First-principles data

We ran PBEsol on TiPdTe4 [P-3m1] and found that its transverse speed of sound in a polycrystal is 1.839 km/s and its elastic Debye temperature is 207.8 K. We ran PET-MAD-S 1.6 (machine-learned potential) on Pd9CdIn2 [P-3m1] and found that its transverse speed of sound in a polycrystal is 1.915 km/s and its elastic Debye temperature is 255.1 K. When ordered Sn0.25Si0.75O2 [Pmmm] is calculated with LDA, the transverse speed of sound in a polycrystal is 5.557 km/s and the elastic Debye temperature is 891.0 K. When InAl6P4Sb3 [Cm] is calculated with PBEsol, the transverse speed of sound in a polycrystal is 3.068 km/s and the elastic Debye temperature is 350.8 K. When Ta3NbCo4Si4 [P-43m] is calculated with GAM, the transverse speed of sound in a polycrystal is 3.680 km/s and the elastic Debye temperature is 500.0 K. We ran SevenNet-l3i5 (machine-learned potential) on Mn6Bi3Se2S [C2/m] (remark: not the ground state) and found that its transverse speed of sound in a polycrystal is 1.632 km/s and its elastic Debye temperature is 198.8 K. When ordered RbI0.5Cl0.5 [Amm2] is calculated with HSEsol, the transverse speed of sound in a polycrystal is 1.347 km/s and the elastic Debye temperature is 129.1 K. We ran PBEsol on CsRb2GaF6 [P-1] and found that its transverse speed of sound in a polycrystal is 1.333 km/s and its elastic Debye temperature is 167.5 K. We ran MACE-MPA-0 (machine-learned potential) on ScMnFe3Co [R3m] and found that its transverse speed of sound in a polycrystal is 3.014 km/s and its elastic Debye temperature is 420.8 K. We ran PBEsol on Ba3FeBi2O9 [P-3m1] and found that its transverse speed of sound in a polycrystal is 2.840 km/s and its elastic Debye temperature is 384.7 K. When Nb3Cu2AuZn6 [Cmmm] is calculated with MACE-MPA-0 (machine-learned potential), the transverse speed of sound in a polycrystal is 2.390 km/s and the elastic Debye temperature is 322.9 K. We ran PET-OMat-S (machine-learned potential) on VMoSi2Ge2 [Cm] and found that its transverse speed of sound in a polycrystal is 4.324 km/s and its elastic Debye temperature is 586.8 K.